DFT results

rhombohedral Ti4ZrTe8 (R-3m, rhombohedral)
functional: r2SCAN+rVV10
total magnetic moment per atom: 0.22 μ_B/atom